Simulation summary

NiBiP(100) surface (space group Pca21, #29), 9.0 Å film by r2SCAN (remark: doubtful: it includes the strain energy of another functional's geometry) -> γ_surf 0.4 J m-2
Hf2CN(11-20) surface (space group R-3m, #166), 9.7 Å film by PET-OMat-S (machine-learned potential) -> γ_surf 2.9 J m-2
bismuth oxyselenide(101) surface (space group I4/mmm, #139), 11.2 Å film by MACE-MPA-0 (machine-learned potential) -> γ_surf 0.4 J m-2
NaLaTe2 (space group R-3m), (10-10) surface, 6.6 Å film by PET-OMat-S+D3(BJ) (machine-learned potential) -> γ_surf 0.7 J m-2
zinc silicon phosphide(11-20) surface (space group P3m1, #156), 5.7 Å film by PET-OMat-S (machine-learned potential) -> γ_surf 0.5 J m-2
Li2PdO2(010) surface (space group Immm, #71), 7.6 Å film by PBE -> γ_surf 0.6 J m-2
Al2GeSiO7(010) surface (space group Cm, #8), 7.8 Å film by SevenNet-l3i5+D3(BJ) (machine-learned potential) -> γ_surf 1.8 J m-2
chalcopyrite ZnGeP2 (space group I-42d), (110) surface, 7.7 Å film by LDA (remark: doubtful: it includes the strain energy of another functional's geometry) -> γ_surf 1.0 J m-2
GeSc2Te4(100) surface (space group I-4m2, #119), 8.7 Å film by PBE (remark: doubtful: it includes the strain energy of another functional's geometry) -> γ_surf 0.2 J m-2
manganese(001) surface (space group Fm-3m, #225), 13.8 Å film by PET-MAD-S 1.6 (machine-learned potential) -> γ_surf 3.8 J m-2
GeSiO4(110) surface (space group C2221, #20), 15.2 Å film by PBE+D3 (remark: doubtful: it includes the strain energy of another functional's geometry) -> γ_surf 1.0 J m-2
MoCrC2(10-10) surface (space group P-3m1, #164), 9.7 Å film by rev-vdW-DF2 (remark: doubtful: it includes the strain energy of another functional's geometry) -> γ_surf 2.6 J m-2
InGa3AsPSb2(010) surface (space group Cm, #8), 6.3 Å film by MACE-MPA-0 (machine-learned potential) -> γ_surf 0.4 J m-2
Al2GaAs3(11-20) surface (space group P3m1, #156), 8.0 Å film by PBEsol -> γ_surf 0.8 J m-2
O3-NaCoO2 (space group R-3m), (11-20) surface, 10.1 Å film by r2SCAN -> γ_surf 2.1 J m-2
chalcopyrite-type NaPN2(110) surface, 10.5 Å film by LDA (remark: doubtful: it includes the strain energy of another functional's geometry) -> γ_surf 1.8 J m-2